formula & space group & functional & average volume per atom [A^3/atom] \\
\hline
Mg1 S2 Zn1 & P$\bar{4}$m2 & r²SCAN & 21.1 \\
Fe4 Hf1 Sc1 & P6$_3$mc & r²SCAN & 14.6 \\
NaAu3Zr2O6 & C2/m & r²SCAN & 14.8 \\
I6 Sn1 V2 & P$\bar{3}$1m & r²SCAN+rVV10 & 35.4 \\
Ba7B30 & P4/mmm & r²SCAN & 13.5 \\
B4 Bi1 Hf3 Hg1 & P3m1 & GGA-PBEsol & 14.3 \\
C5 N4 Ta4 Zr5 & R$\bar{3}$m & r²SCAN & 11.7 \\
Sn3GeO8 & P2 & r²SCAN & 11.2 \\
O15 P4 Sb2 & P$\bar{3}$ & r²SCAN+rVV10 & 12.6 \\
Ni1 Pt2 Te3 & C2/m & r²SCAN & 22.6 \\
ZnSiP2 & Pna21 & r²SCAN & 18.9 \\
Mg4 Pt7 Sm23 & P6$_3$mc & r²SCAN & 28.7 \\